| compound | functional | remark | d<sub>TS</sub>(ad–Rh), shortest, lowest-barrier hop [Å] | height h at the TS of the most favorable hop, above the top atom of the clean surface [Å] | Bader charge at the saddle point of the lowest-barrier hop [e] | size of the adatom's Hirshfeld spin moment at the activated state of the easiest hop [μB] |
|---|---|---|---|---|---|---|
| Hf_1 on Rh(100) | r2SCAN+rVV10 | the program warned about an electronic state | 2.30 | 1.82 | 1.27 | 0.00 |